Computed values

According to DFT (LDA), P42/nmc tetragonal HfO₂, Be on 3.12% of cation sites, compensating O vacancies on 1.56% of O sites (stress-free, one quasi-random Hf31BeO63 cell) (remark: the same calculation in r2SCAN+rVV10 missed its lab check; the tetragonal cell is distorted, and is tetragonal only on average) has an energy relative to the polar Pca21 phase of 18.5 meV per formula unit.

At the DFT (r2SCAN) level, HfO₂, tetragonal, S.G. P42/nmc, cation sites 6.25% Lu and 6.25% Ta (stress-free, one quasi-random Hf28Lu2Ta2O64 cell) (remark: the same calculation in r2SCAN+rVV10 missed its lab check; the tetragonal cell is distorted, and is tetragonal only on average) shows an energy relative to the polar Pca21 phase of 63.9 meV per formula unit.

According to DFT (LDA), antipolar orthorhombic (Pbca) ZrO₂ co-doped with 12.5 cat.% Y and 6.25 cat.% Mo (stress-free, one quasi-random Zr26Y4Mo2O64 cell) (remark: not checked against measurements) has an energy relative to the polar Pca21 phase of -6.4 meV per formula unit.

At the r²SCAN+rVV10 level, Hf₀.₇₅Zr₀.₂₅O₂, orthorhombic, space group Pbcn (No. 60) (stress-free, one quasi-random Hf24Zr8O64 cell) (remark: not checked against measurements) shows an energy relative to the polar Pca21 phase of 77.3 meV per formula unit.

At the DFT (PBEsol) level, P42/nmc tetragonal Hf₀.₅Zr₀.₅O₂, Dy on 12.5% of cation sites, compensating O vacancies on 3.12% of O sites (stress-free, one quasi-random Hf14Zr14Dy4O62 cell) (remark: the same calculation in r2SCAN+rVV10 missed its lab check; the tetragonal cell is distorted, and is tetragonal only on average; nearer to cubic than to tetragonal) shows an energy relative to the polar Pca21 phase of -23.0 meV per formula unit.

According to DFT (LDA), O-deficient antipolar orthorhombic (Pbca) HfO₂ with 1.56% of the O sites vacant, uncompensated (stress-free, Hf32O63 cell) (remark: not checked against measurements) has an energy relative to the polar Pca21 phase of -19.3 meV per formula unit.

At the DFT (r2SCAN) level, Zr-doped Pbcn HfO₂ (75 cat.% Zr) (stress-free, one quasi-random Zr24Hf8O64 cell) (remark: not checked against measurements) shows an energy relative to the polar Pca21 phase of 59.4 meV per formula unit.

According to HSE06 on r²SCAN+rVV10 geometries, tetragonal (P42/nmc) ZrO2 with Sm on 6.25% of the cation sites and compensating vacancies on 1.56% of the O sites (stress-free, one quasi-random Zr30Sm2O63 cell) (remark: the same calculation in r2SCAN+rVV10 missed its lab check) has an energy relative to the polar Pca21 phase of 4.5 meV per formula unit.

According to r²SCAN+rVV10, P42/nmc tetragonal ZrO₂, Sc on 18.8% of cation sites, compensating O vacancies on 4.69% of O sites (stress-free, one quasi-random Zr26Sc6O61 cell) (remark: this method missed its lab check; a more distorted form of the stress-free polar phase is lower) has an energy relative to the polar Pca21 phase of -58.3 meV per formula unit.

According to r²SCAN+rVV10, t-phase (P42/nmc) ZrO₂ with Al and Gd dopants on 3.12% and 3.12% of the cation sites and compensating vacancies on 1.56% of the O sublattice (stress-free, one quasi-random Zr30AlGdO63 cell) (remark: this method missed its lab check) has an energy relative to the polar Pca21 phase of -11.0 meV per formula unit.

At the HSE06 on r²SCAN+rVV10 geometries level, O-deficient antipolar orthorhombic (Pbca) HfO₂ with 3.12% of the O sites vacant, uncompensated (stress-free, Hf32O62 cell) (remark: not checked against measurements) shows an energy relative to the polar Pca21 phase of -14.0 meV per formula unit.

At the r²SCAN+rVV10 level, antipolar orthorhombic (Pbca) HfO2 with Sr on 9.38% of the cation sites and compensating vacancies on 4.69% of the O sites (stress-free, one quasi-random Hf29Sr3O61 cell) (remark: not checked against measurements; the polar phase is strongly distorted) shows an energy relative to the polar Pca21 phase of -59.9 meV per formula unit.